When the Zn(Al)-Va(N) complex in wurtzite AlN (P6_3mc) (net spin 0 μB at charge +2 and 1 μB at charge +1) is calculated with HISS, the ΔQ (+2/+1) is 2.87 amu^½ Å and the maximum ionic displacement between the +2 and +1 charge states is 0.30 angstrom.
When CH3* on (CH3)3CN-precovered Mo(321), 3.0 (CH3)3CN nm⁻² (1.67 nm² cell) is calculated with r2SCAN+rVV10//rev-vdW-DF2 (remark: the same calculation in rev-vdW-DF2 missed its lab check on clean surfaces; the layer has a lower arrangement that the search missed; the search may have missed a lower arrangement of the layer), the E_ads (negative if bound) is -2.70 eV.